Calculated properties

[PBEsol+SOC] Li3VTe3S in R3m: average electron effective mass = 1.65 m₀
[r²SCAN] Na2Mg2CS in P4mm, +1.5% biaxial strain in the (001) plane: average electron effective mass = 0.21 m₀